Computed values

When Cu2SiO3 [Cmc21, no. 36] is calculated with GGA-PBE, the formation energy is -1.44 eV/atom.

We ran PET-OMat-S (machine-learned potential) on Mg2CdZn5S8 [R3m, no. 160] and found that its formation energy is -0.93 eV/atom.

We ran GGA-PBEsol on Ga6PNAs4 [Pmm2, no. 25] and found that its formation energy is -0.27 eV/atom.

When Pb2HfSnO6 [Pmm2, no. 25] is calculated with r2SCAN meta-GGA (remark: doubtful: it includes the strain energy of another functional's geometry), the formation energy is -2.27 eV/atom.

When a sheet of MoSe2 is calculated with r2SCAN+rVV10+SOC, the formation energy is -0.68 eV/atom.

We ran SevenNet-l3i5 (machine-learned potential) on K2NaCl3 [P-3m1, no. 164] (P3m1 site ordering, fraction of unlike pairs = 17%) and found that its formation energy is -1.94 eV/atom.

When β-Sn3N4 [P63/m, no. 176] is calculated with PET-OMat-S+D3(BJ) (machine-learned potential), the formation energy is 0.16 eV/atom.

We ran MACE-MPA-0 (machine-learned potential) on monoclinic InGaO3 and found that its formation energy is -1.78 eV/atom.

When PtRuGeSi [Pmc21, no. 26] is calculated with SevenNet-0 (machine-learned potential), the formation energy is -0.56 eV/atom.

When Ba2AlNbO6 [P4/mmm, no. 123] is calculated with DFT-LDA (remark: doubtful: it includes the strain energy of another functional's geometry), the formation energy is -3.28 eV/atom.

When NaAuB2Te4 [I422, no. 97] is calculated with PBE+D3(BJ) (remark: doubtful: it includes the strain energy of another functional's geometry), the formation energy is 0.15 eV/atom.

When Ta4Ti2C3N3 [P-62m, no. 189] is calculated with r2SCAN meta-GGA (remark: doubtful: it includes the strain energy of another functional's geometry), the formation energy is -0.84 eV/atom.